DFT results

Within r²SCAN, orthorhombic Na2Tl5Ag3Mg2Hg2S14(100) (space group C222) is found to have an ionization energy of 5.03 eV.